Relaxed structures from a DFT study of randomly placed Cr atoms on W sites in W (Im-3m); 6.0 per 100 lattice sites

They can include metastable forms, forms that only their symmetry keeps from distorting, and reference structures, such as a clean host or a free molecule. Many lattices were held, and may come from another functional. Learned potentials proposed many of the starting structures, and made any amorphous part.

A periodic cell (12 Cr and 188 W atoms), relaxed in PBEsol with the lattice free:
200
Lattice="-3.1231 -6.247 -12.5051 3.1198 -12.4984 6.2555 -14.0831 -1.569 4.7003" pbc="T T T"
W -4.691 -7.828 -10.95
W -6.241 -9.391 -9.396
W -3.14 -9.393 -9.403
W -3.128 -6.25 -9.384
W -6.27 -6.236 -9.396
W -1.587 -14.079 -7.831
W -7.821 -10.957 -7.82
W -4.697 -10.945 -7.836
W -1.57 -10.939 -7.823
W -14.08 -7.832 -7.809
W -10.954 -7.814 -7.809
W -7.822 -7.813 -7.817
W -4.694 -7.812 -7.823
W -1.563 -7.811 -7.82
W -4.695 -4.67 -7.819
W -6.256 -15.626 -6.255
W -3.15 -15.64 -6.25
W -12.535 -12.493 -6.266
W -9.375 -12.517 -6.264
W -6.27 -12.522 -6.27
W -3.134 -12.509 -6.256
W -15.638 -9.402 -6.265
W -12.531 -9.392 -6.261
W -6.257 -9.378 -6.252
W -3.129 -9.375 -6.252
W -6.258 -6.245 -6.251
W -9.388 -9.377 -6.245
W -12.501 -6.24 -6.229
W -9.399 -6.236 -6.231
W -3.127 -6.24 -6.248
W -7.813 -17.185 -4.687
Cr -4.698 -17.188 -4.69
W -1.585 -17.186 -4.687
W -14.092 -14.069 -4.686
W -10.955 -14.065 -4.69
W -7.82 -14.069 -4.701
W -4.696 -14.08 -4.689
W -1.574 -14.067 -4.673
W -14.086 -10.942 -4.697
W -10.956 -10.939 -4.685
W -7.824 -10.943 -4.687
W -4.693 -10.946 -4.688
W -1.564 -10.942 -4.678
W -14.078 -7.816 -4.683
W -10.953 -7.8 -4.677
W -7.827 -7.809 -4.677
W -4.69 -7.809 -4.68
W -1.557 -7.804 -4.679
W -7.834 -4.684 -4.684
W -4.688 -4.677 -4.685
W -1.559 -4.676 -4.67
W -9.395 -18.755 -3.121
W -6.249 -18.737 -3.134
W -12.525 -15.634 -3.122
W -9.391 -15.629 -3.122
W -6.244 -15.642 -3.138
W -3.134 -15.625 -3.126
W -0.02 -15.602 -3.104
W -12.517 -12.503 -3.118
W -9.388 -12.498 -3.116
W -6.258 -12.503 -3.12
W -3.112 -12.519 -3.103
W -0.019 -12.513 -3.085
W -12.509 -9.372 -3.111
W -9.387 -9.37 -3.097
W -6.263 -9.372 -3.111
W -3.125 -9.376 -3.115
W 0.002 -9.374 -3.111
W -15.647 -6.244 -3.111
W -12.494 -6.236 -3.123
W -9.399 -6.24 -3.112
W -6.262 -6.248 -3.113
W -3.111 -6.229 -3.104
W -6.253 -3.123 -3.123
W -3.112 -3.126 -3.115
W -14.096 -17.193 -1.555
W -4.7 -17.183 -1.567
W -7.821 -14.068 -1.555
W -4.682 -14.067 -1.56
Cr -1.562 -14.053 -1.553
W -14.082 -10.94 -1.55
W -4.687 -10.941 -1.553
W -14.081 -4.682 -1.551
W -4.673 -4.686 -1.554
W -1.562 -1.575 -1.563
W -10.956 -17.194 -1.55
W -7.825 -17.19 -1.545
W -14.09 -14.071 -1.548
W -10.955 -14.065 -1.548
W -1.546 -10.964 -1.534
W -10.94 -10.921 -1.534
W -7.837 -10.921 -1.54
W -14.074 -7.81 -1.548
W -10.92 -7.807 -1.521
W -7.857 -7.809 -1.521
W -4.69 -7.806 -1.547
W -1.561 -7.795 -1.549
W -10.94 -4.701 -1.55
W -7.838 -4.702 -1.546
Cr -1.559 -4.686 -1.54
W -12.527 -18.753 0.012
W -12.527 -15.628 0.022
W -9.378 -15.637 0.029
W -6.273 -15.638 0.021
W -3.116 -15.603 -0.011
W -0.021 -15.584 -0.009
W -12.518 -12.502 0.021
W -9.389 -12.484 0.016
W -6.258 -12.497 0.009
W -3.094 -12.511 -0.007
Cr -0.005 -12.492 0.008
W -12.498 -9.368 0.018
Cr -9.387 -9.354 0.012
W -6.276 -9.369 0.012
W -3.122 -9.374 0.014
W -0.002 -9.38 0.022
W -12.5 -6.25 0.016
Cr -9.388 -6.271 0.011
W -6.273 -6.253 0.01
W -3.095 -6.22 0.01
W -0.029 -6.218 0.005
W -3.093 -3.157 0
W -0.02 -3.159 -0.004
W -9.392 -3.145 0.008
W -6.256 -3.131 0.004
W -0.004 -0.009 -0.008
W -1.548 -14.039 1.538
W -10.923 -7.809 1.547
W -7.857 -7.812 1.545
Cr -1.565 -4.691 1.542
W -10.949 -17.186 1.582
Cr -7.83 -17.187 1.579
W -10.96 -14.065 1.587
W -7.829 -14.075 1.577
W -4.695 -14.062 1.566
W 1.546 -14.04 1.554
W -10.944 -10.923 1.568
W -7.839 -10.921 1.563
W -4.691 -10.934 1.571
W -1.538 -10.931 1.571
W 1.543 -10.935 1.566
W -14.087 -7.797 1.597
W -4.693 -7.808 1.582
W -1.557 -7.811 1.581
W -14.092 -4.702 1.592
W -10.945 -4.707 1.569
W -7.84 -4.71 1.559
W -4.677 -4.694 1.565
W -7.825 -1.567 1.566
W -4.688 -1.56 1.56
W -9.384 -15.636 3.135
W -6.282 -15.641 3.129
W -6.266 -12.498 3.136
W -3.122 -12.493 3.128
W -0.003 -12.481 3.117
W -12.518 -9.372 3.143
W -9.39 -9.375 3.121
W -6.251 -9.36 3.142
W -3.13 -9.361 3.143
Cr -0.008 -9.376 3.125
W -6.253 -6.27 3.139
W -3.128 -6.258 3.127
W -0.02 -6.252 3.108
W -12.518 -6.242 3.148
W -9.407 -6.247 3.129
W -12.51 -3.151 3.144
W -9.409 -3.15 3.141
W -6.262 -3.134 3.128
W -12.552 -15.606 3.164
W -12.533 -12.518 3.164
W -9.395 -12.498 3.151
W -7.849 -14.055 4.712
W -4.703 -14.061 4.696
W -1.564 -14.061 4.694
W -10.96 -14.048 4.72
W -10.954 -10.954 4.718
W -7.843 -10.949 4.709
W -4.696 -10.923 4.697
W -1.561 -10.92 4.689
W 1.54 -10.925 4.674
W -10.963 -7.805 4.694
W -7.821 -7.815 4.689
Cr -4.699 -7.817 4.691
W -1.571 -7.83 4.676
Cr -10.965 -4.697 4.692
W -7.842 -4.698 4.69
W -6.253 -9.369 6.241
W -12.529 -6.247 6.242
W -9.397 -15.618 6.268
Cr -9.401 -12.504 6.264
W -6.279 -12.506 6.26
W -3.122 -12.485 6.269
W -0.023 -12.488 6.261
W -12.542 -9.394 6.277
W -9.398 -9.393 6.256
W -10.957 -14.052 7.811
W -7.851 -14.06 7.814
W -10.968 -10.959 7.81
W -7.848 -10.957 7.806
W -9.403 -12.508 9.373

A periodic cell (12 Cr and 188 W atoms), relaxed in PBEsol with the lattice free:
200
Lattice="0.0038 -6.2379 -12.501 -12.5177 -6.2522 3.1362 -6.2571 12.5054 -6.2633" pbc="T T T"
W -7.842 4.706 -17.217
W -12.503 3.135 -15.662
W -9.41 3.148 -15.663
W -6.26 3.14 -15.645
W -6.259 6.265 -15.65
W -7.816 -1.564 -14.073
W -4.686 -1.575 -14.076
W -17.212 -1.543 -14.08
W -14.066 -1.533 -14.092
W -10.961 -1.544 -14.088
W -17.206 1.572 -14.089
W -14.066 1.562 -14.097
W -10.967 1.563 -14.097
W -7.826 1.574 -14.079
W -4.689 1.571 -14.077
W -10.95 4.698 -14.094
W -7.827 4.703 -14.08
W -4.692 4.706 -14.071
W -6.237 -3.163 -12.528
W -3.139 -3.15 -12.527
W -15.642 -3.112 -12.509
W -12.508 -3.12 -12.515
W -9.376 -3.133 -12.514
W -15.641 0.013 -12.514
W -12.515 0.011 -12.529
W -9.388 0.007 -12.513
W -6.254 0.001 -12.509
W -3.124 0.001 -12.51
W -15.642 3.135 -12.509
W -12.515 3.134 -12.515
W -9.388 3.137 -12.514
W -6.255 3.14 -12.508
W -9.385 6.268 -12.507
W -6.245 6.283 -12.492
W -6.246 9.38 -12.486
W -10.937 -7.826 -10.954
W -7.792 -7.798 -10.965
Cr -4.701 -7.802 -10.954
W -10.941 -4.693 -10.95
W -7.797 -4.71 -10.967
W -4.71 -4.724 -10.982
W -1.57 -4.69 -10.959
W -4.69 -1.571 -10.951
W -14.067 -7.822 -10.941
W -14.072 -4.685 -10.943
W -14.079 -1.55 -10.942
W -10.948 -1.558 -10.945
W -7.815 -1.565 -10.947
W -1.561 -1.565 -10.95
W -17.21 1.576 -10.928
W -14.084 1.576 -10.939
W -10.952 1.575 -10.944
W -7.819 1.575 -10.94
W -4.691 1.577 -10.938
W -14.08 4.702 -10.935
W -10.951 4.707 -10.941
W -7.815 4.71 -10.94
W -4.693 4.719 -10.928
W -7.82 7.844 -10.929
W -12.499 -9.393 -9.394
W -9.389 -9.39 -9.399
W -12.51 -6.252 -9.377
W -9.375 -6.251 -9.387
W -6.238 -6.269 -9.415
W -3.149 -6.26 -9.404
W -15.644 -3.113 -9.371
W -12.512 -3.118 -9.375
W -9.379 -3.124 -9.378
W -6.253 -3.133 -9.386
W -3.129 -3.129 -9.382
W -15.662 0.028 -9.358
W -12.518 0.013 -9.377
W -9.384 0.01 -9.373
W -6.253 0.008 -9.375
W -3.125 0.007 -9.375
W -15.663 3.131 -9.355
W -12.521 3.145 -9.369
W -9.387 3.146 -9.375
W -6.241 3.157 -9.363
W -3.141 3.155 -9.362
W -12.515 6.275 -9.353
W -9.389 6.285 -9.375
W -6.234 6.275 -9.383
W -6.26 9.39 -9.398
W -10.946 -7.814 -7.817
W -7.816 -7.81 -7.821
W -14.079 -4.679 -7.804
W -10.945 -4.683 -7.806
W -7.814 -4.684 -7.814
W -4.691 -4.686 -7.82
W -1.563 -4.682 -7.81
W -10.948 -1.553 -7.8
W -7.818 -1.555 -7.804
W -4.691 -1.555 -7.806
W -1.56 -1.558 -7.805
W -14.087 -1.547 -7.802
Cr -17.214 1.578 -7.806
W -14.1 1.578 -7.806
W -10.955 1.579 -7.806
W -7.818 1.578 -7.807
W -4.69 1.587 -7.808
W -17.225 4.707 -7.791
W -14.077 4.72 -7.79
W -10.967 4.722 -7.797
W -7.809 4.708 -7.819
Cr -4.692 4.707 -7.821
W -10.954 7.84 -7.811
W -7.838 7.844 -7.839
W -4.697 7.818 -7.841
W -15.666 3.135 -6.262
W -6.243 3.147 -6.262
W -3.134 3.143 -6.26
W -6.249 6.248 -6.279
W -9.41 6.269 -6.257
W -9.414 9.4 -6.264
W -6.268 9.39 -6.279
W -12.515 -9.373 -6.243
W -12.513 -6.245 -6.237
W -9.384 -6.242 -6.24
W -6.255 -6.241 -6.243
W -12.512 -3.112 -6.234
W -9.382 -3.111 -6.231
W -6.251 -3.115 -6.234
W -3.124 -3.116 -6.227
W -15.676 0.015 -6.244
W -12.514 0.014 -6.237
W -9.383 0.011 -6.226
W -6.254 0.007 -6.231
W -3.122 0.005 -6.233
W -9.392 3.14 -6.245
W -12.522 3.158 -6.243
W -15.662 6.279 -6.232
Cr -12.528 6.27 -6.231
W -10.951 -7.808 -4.668
W -14.079 -4.676 -4.668
W -10.948 -4.674 -4.659
W -7.82 -4.672 -4.666
W -4.677 -4.66 -4.66
W -14.087 -1.552 -4.675
W -14.085 1.572 -4.689
W -10.939 1.558 -4.668
W -7.829 1.554 -4.662
W -4.688 1.566 -4.671
W -17.23 4.725 -4.714
W -14.059 4.735 -4.694
W -10.988 4.73 -4.692
W -7.823 4.691 -4.697
W -4.688 4.687 -4.707
W -14.059 7.796 -4.7
W -10.99 7.803 -4.703
W -7.836 7.821 -4.708
W -4.694 7.814 -4.712
W -4.676 -1.565 -4.65
W -1.561 -1.555 -4.648
W -10.932 -1.539 -4.64
W -7.832 -1.538 -4.649
W -15.647 6.268 -3.157
Cr -12.521 6.256 -3.156
W -12.516 -6.245 -3.09
W -9.388 -6.235 -3.095
W -12.494 -3.106 -3.089
W -9.395 -3.086 -3.084
W -6.247 -3.107 -3.099
Cr -3.124 -3.108 -3.115
W -15.655 -0.011 -3.14
W -12.483 -0.012 -3.105
Cr -9.378 -0.002 -3.108
W -6.244 0.014 -3.084
W -3.134 -0.001 -3.102
W -15.645 3.139 -3.139
W -12.514 3.141 -3.134
W -9.387 3.114 -3.128
W -6.244 3.1 -3.113
W -3.131 3.098 -3.117
W -6.261 6.246 -3.139
W -9.41 6.252 -3.14
W -14.062 -1.572 -1.557
Cr -10.936 -1.569 -1.554
W -1.579 -1.556 -1.589
W -7.828 -1.533 -1.553
W -10.925 1.525 -1.582
W -7.803 1.522 -1.561
Cr -4.692 1.544 -1.558
W -1.545 1.537 -1.583
W -14.073 1.557 -1.57
W -14.061 -4.701 -1.527
W -10.962 -4.689 -1.514
W -7.814 -4.683 -1.523
W -4.707 -1.539 -1.535
Cr -12.516 -6.249 0.017
W -12.483 -3.151 0.013
W -9.403 -3.127 0.005
W -6.246 -3.106 0.019
W -15.641 -0.01 -0.003
W -12.489 -0.029 -0.02
W -9.384 -0.027 -0.033
Cr -6.254 -0.013 -0.008
W -3.176 -0.008 -0.016
Cr -10.952 -4.693 1.56
W -12.511 -6.241 3.093

A periodic cell (12 Cr and 188 W atoms), relaxed in PBEsol with the lattice free:
200
Lattice="-0.0002 12.5162 6.2589 0.0006 6.2576 -12.5169 -15.6222 -0.0002 0.0007" pbc="T T T"
W -6.244 6.265 -12.511
W -3.119 6.263 -12.511
W -14.077 7.836 -10.934
W -10.94 7.823 -10.949
W -7.803 7.83 -10.949
W -4.679 7.848 -10.947
W -1.552 7.846 -10.933
W -12.505 6.253 -9.385
W -9.373 6.253 -9.38
W -6.244 6.263 -9.368
W -3.123 6.27 -9.38
W 0 6.27 -9.387
W -12.521 9.393 -9.389
W -9.372 9.389 -9.387
W -6.222 9.401 -9.398
W -3.104 9.419 -9.383
Cr -0.012 9.397 -9.379
W -3.112 12.479 -9.386
W -0.02 12.476 -9.354
W -14.049 4.68 -7.813
W -10.952 4.675 -7.808
W -7.801 4.706 -7.804
W -4.699 4.713 -7.801
W -1.561 4.699 -7.825
W -14.083 7.845 -7.837
W -10.939 7.822 -7.821
W -7.792 7.811 -7.805
W -4.69 7.822 -7.807
W -1.549 7.863 -7.841
W -7.803 10.949 -7.825
W -14.115 10.954 -7.824
W -10.947 10.954 -7.823
W -4.662 10.951 -7.839
Cr -1.555 10.954 -7.827
W -1.538 14.036 -7.788
W -14.072 14.066 -7.791
W -10.959 14.09 -7.807
W -7.81 14.074 -7.822
W -4.668 14.066 -7.824
W -15.609 3.133 -6.261
Cr -12.498 3.131 -6.261
W -9.384 3.131 -6.262
W -6.251 3.147 -6.255
W -3.126 3.138 -6.256
W -12.5 6.249 -6.257
W -9.36 6.256 -6.255
W -3.137 6.27 -6.253
W -0.003 6.27 -6.263
W -12.512 9.396 -6.263
W -9.368 9.388 -6.254
W -6.241 9.375 -6.256
W -3.103 9.408 -6.277
W -0.024 9.427 -6.298
W -12.516 12.527 -6.26
W -6.24 12.51 -6.257
W -3.069 12.511 -6.264
Cr -0.005 12.515 -6.266
Cr -12.51 15.635 -6.255
W -9.391 15.637 -6.253
W -6.247 15.639 -6.255
W -12.502 18.76 -6.255
W -9.377 18.77 -6.256
W 0.002 18.767 -6.252
Cr -6.245 6.262 -6.247
W -9.379 12.517 -6.245
W -3.098 15.618 -6.243
W -0.003 15.606 -6.24
W -14.048 4.684 -4.705
W -10.948 4.682 -4.706
W -7.791 4.714 -4.7
W -4.699 4.717 -4.681
W -1.569 4.704 -4.686
W -14.067 7.831 -4.699
W -10.936 7.824 -4.693
W -7.787 7.808 -4.7
W -4.696 7.811 -4.689
W -1.57 7.837 -4.698
W -14.083 10.975 -4.72
W -10.927 10.97 -4.682
W -7.821 10.962 -4.681
W -4.671 10.951 -4.701
W -1.542 10.989 -4.735
W -14.076 14.077 -4.724
W -10.946 14.079 -4.693
W -7.827 14.063 -4.678
W -4.666 14.075 -4.696
Cr -1.549 14.071 -4.705
W -14.052 17.185 -4.704
W -10.954 17.189 -4.703
W -7.814 17.207 -4.688
W -4.68 17.21 -4.687
W -1.557 17.195 -4.69
W -3.104 12.527 -3.155
W -0.012 12.538 -3.171
W -12.499 3.135 -3.138
W -9.373 3.136 -3.132
W 0.001 3.136 -3.126
W -6.231 3.155 -3.115
W -3.14 3.154 -3.111
W -12.5 6.259 -3.117
W -9.366 6.26 -3.128
W -6.215 6.262 -3.105
W -3.162 6.263 -3.093
W -0.004 6.262 -3.124
W -12.499 9.392 -3.13
W -9.369 9.397 -3.13
W -6.233 9.37 -3.12
W -3.136 9.374 -3.125
W -0.005 9.396 -3.142
W -12.491 12.523 -3.139
Cr -9.374 12.515 -3.133
W -6.257 12.512 -3.132
W -12.5 15.638 -3.132
W -9.382 15.629 -3.127
W -6.25 15.644 -3.124
W -3.108 15.634 -3.141
W -0.005 15.63 -3.148
W -14.062 1.565 -1.561
W -10.937 1.565 -1.565
W -7.804 1.574 -1.561
W -4.684 1.592 -1.558
W -1.567 1.573 -1.556
W -10.947 4.709 -1.55
W -7.784 4.701 -1.561
W -1.587 4.701 -1.551
W -14.052 7.809 -1.551
W -10.947 7.81 -1.552
W -7.787 7.816 -1.565
Cr -4.684 7.795 -1.562
W -1.584 7.816 -1.562
W -4.684 10.931 -1.572
W -14.062 10.955 -1.576
W -10.923 10.967 -1.584
W -7.821 10.959 -1.583
W -1.564 10.95 -1.581
W -14.049 14.095 -1.563
W -10.938 14.08 -1.57
W -7.829 14.067 -1.58
W -4.684 14.08 -1.569
W -1.558 14.082 -1.583
W -14.051 4.71 -1.544
Cr -4.684 4.717 -1.542
W -12.505 3.144 0.004
W -9.371 3.135 0.001
W -0.004 3.135 0.019
W -6.211 3.168 0.003
W -3.15 3.169 0.013
W -6.194 6.239 -0.02
W -3.168 6.235 -0.009
W -15.619 6.251 0.013
Cr -12.5 6.258 0.003
W -9.378 6.258 0
W -12.5 9.374 0
W -9.374 9.384 -0.006
W -6.233 9.363 -0.019
W -3.137 9.36 -0.016
W -0.002 9.378 -0.002
W -15.62 12.519 -0.008
W -12.496 12.529 -0.008
W -9.378 12.519 -0.019
W -6.251 12.516 -0.006
W -3.123 12.514 -0.005
Cr -4.674 4.697 1.546
W -4.68 7.795 1.548
W -14.045 14.096 1.549
W -10.953 14.096 1.546
W -14.074 4.692 1.577
W -10.954 4.709 1.552
W -7.786 4.696 1.56
W -1.564 4.679 1.595
W -14.053 7.797 1.558
W -10.954 7.805 1.552
W -7.8 7.812 1.556
W -1.569 7.801 1.571
W -14.061 10.946 1.566
W -10.939 10.949 1.562
W -7.811 10.946 1.558
W -4.684 10.94 1.56
W -1.562 10.942 1.562
W -7.812 14.087 1.563
W -4.686 14.089 1.569
W -1.561 14.085 1.564
W -6.224 6.239 3.11
W -12.516 6.253 3.125
W -9.378 6.257 3.128
W -15.62 9.364 3.142
W -12.505 9.374 3.144
W -9.38 9.38 3.131
W -6.243 9.378 3.127
W -3.118 9.371 3.134
W -15.62 12.512 3.133
W -12.501 12.513 3.129
W -9.377 12.515 3.126
W -6.246 12.518 3.13
W -3.124 12.517 3.132
W -14.05 10.924 4.715
W -10.955 10.933 4.71
W -7.814 10.949 4.696
W -4.681 10.949 4.698
W -1.557 10.936 4.703
